First-principles data

Rh4InSn6 [I-42m], (100) surface, 10.3 Å film
functional: HISS
work function φ: 4.53 eV

Hf$_{3}$Zr$_{3}$CoSb$_{2}$ [P$\bar{6}$2m], Sc$_{\mathrm{Hf}}$ defect, 11.1% Sc substitution
functional: r2SCAN
lattice parameter a: 7.744 Å
cell parameter along the c axis: 3.620 Å
mean dopant–neighbour distance over the 2 closest atoms: 2.610 Å
volumetric strain based on volume per atom: 0.149 %

InAu5Sb2 [P21/m], (100) surface, 9.7 Å film
functional: PBEsol
electronic DOS in a window of about ±0.2 eV centered on the Fermi energy: 0.427 states/eV per atom

Cr$_{3}$WMo$_{2}$C$_{6}$ [P3m1], V$_{\mathrm{C}}$[0] defect (site 2 of 6), 48-atom host supercell
functional: r2SCAN+SOC
electronic DOS in a window of about ±0.4 eV centered on the Fermi energy: 0.309 states/eV per atom